With LDA, we obtain for the NaCrF6 (001) surface (space group Fm-3m) (film 4.1 angstroms in thickness) (remark: doubtful: it includes the strain energy of another functional's geometry) a surface energy of 0.1 J/m².
Calculations on the TaIr2 (101) surface (space group I4_1/amd) (film 7.7 angstroms in thickness) with HSE03 (remark: doubtful: it includes the strain energy of another functional's geometry) yield a surface energy of 3.5 J/m².
With PBEsol+D3, we obtain for the AgSn4Se5 (110) surface (space group I4/m) (film 6.5 angstroms in thickness) (remark: doubtful: it includes the strain energy of another functional's geometry) a surface energy of 0.6 J/m².
Calculations on the half-Heusler YbPdBi (110) surface (film 9.4 angstroms in thickness) with PBEsol yield a surface energy of 1.0 J/m².
Calculations on the ZrNi2Cu (100) surface (space group I4/mmm) (film 3.8 angstroms in thickness) with PBEsol yield a surface energy of 2.2 J/m².
Calculations on the PdSe (101) surface (space group P4_2/mmc) (film 9.5 angstroms in thickness) with r2SCAN+SOC (remark: doubtful: it includes the strain energy of another functional's geometry) yield a surface energy of 0.6 J/m².
With HSE06, we obtain for the wolframite-type GaTaO4 (010) surface (film 16.7 angstroms in thickness) a surface energy of 1.4 J/m².
With r2SCAN+rVV10, we obtain for the (100) surface of Fe5Rh (space group C2/m) (17.2 Å film) (remark: doubtful: it includes the strain energy of another functional's geometry) a surface energy of 2.8 J/m².
With r2SCAN, we obtain for the Cs2CaI4 (100) surface (space group I4/mmm) (film 15.1 angstroms in thickness) a surface energy of 0.1 J/m².
Calculations on the Ag2CuIn4 (001) surface (space group C2/m) (film 5.4 angstroms in thickness) with PET-MAD-S 1.6 (machine-learned potential) yield a surface energy of 0.7 J/m².
Calculations on the In2Al2PAs3 (11-20) surface (space group P3m1) (film 6.2 angstroms in thickness) with r2SCAN yield a surface energy of 0.6 J/m².
Calculations on the (010) surface of Be2CdSe3 (space group Fdd2) (5.8 Å film) with HSE06 yield a surface energy of 0.4 J/m².
Calculations on the (100) surface of La2Rh2Pd (space group Immm) (6.9 Å film) with HSE06 (remark: doubtful: it includes the strain energy of another functional's geometry) yield a surface energy of 1.2 J/m².
Calculations on the NbW2AlN4 (11-20) surface (space group P3m1) (film 6.0 angstroms in thickness) with PET-OMat-S (machine-learned potential) yield a surface energy of 1.2 J/m².
With SG4, we obtain for the AlB3As4 (11-20) surface (space group R3m) (film 7.0 angstroms in thickness) (remark: doubtful: it includes the strain energy of another functional's geometry) a surface energy of 1.0 J/m².
With HSEsol, we obtain for the LaNi4Si2 (101) surface (space group I4/mcm) (film 12.8 angstroms in thickness) (remark: doubtful: it includes the strain energy of another functional's geometry) a surface energy of 1.8 J/m².
With EAM (force field), we obtain for the PdNi5 (11-20) surface (space group P-6m2) (film 6.3 angstroms in thickness) a surface energy of 1.8 J/m².
Calculations on the Ba3Lu2O6 (101) surface (space group I4/mmm) (film 4.2 angstroms in thickness) with MACE-MPA-0+D3(BJ) (machine-learned potential) yield a surface energy of 0.9 J/m².
With PBEsol, we obtain for the Pt3In2Sb (010) surface (space group Cmcm) (film 3.5 angstroms in thickness) a surface energy of 0.9 J/m².
With TM, we obtain for the (010) surface of Ir2Rh3 (space group P21/m) (3.8 Å film) (remark: doubtful: it includes the strain energy of another functional's geometry) a surface energy of 3.3 J/m².
With r2SCAN, we obtain for the Ir2Cu3Al3 (11-20) surface (space group P3m1) (film 8.3 angstroms in thickness) a surface energy of 1.7 J/m².
With AM05, we obtain for the MgRuO4 (001) surface (space group P2/c) (film 5.0 angstroms in thickness) a surface energy of 1.1 J/m².
With r2SCAN, we obtain for the IrPt8 (110) surface (space group I4/mmm) (film 11.7 angstroms in thickness) a surface energy of 2.0 J/m².
With PBEsol, we obtain for the Y2RuF2 (100) surface (space group I4/mmm) (film 12.2 angstroms in thickness) a surface energy of 1.2 J/m².